Simulation summary

r2SCAN meta-GGA predicts that Lu14Si14O47 (No. 1) has a D_calc of 6.19 g/cm3, an energy above the lowest-energy combination of other phases of 37 meV/atom and a cohesive energy of the solid of 6.84 eV/atom.
r²SCANh predicts that Rb24La7ReO24 (No. 6) (remark: the magnetic order is undecided) has a site magnetic moment (max.) of 0.53 Bohr magnetons and a saturation magnetisation μ_0M_s of 0.02 T.
r²SCAN+U gives the (11-2) surface of Ca2VWO6 (P21/c) a surface energy σ of 1.43 J/m².
r2SCAN meta-GGA gives SrTi2RuSb (No. 129) an E_f of -0.72 eV/atom.